Simulation summary

* In2Te3 (Imm2): r2SCAN+rVV10 energy of formation -0.41 eV/atom; vs experiment: In2Te3 (F-43m): formation enthalpy = -47 kcal/mol (298 K)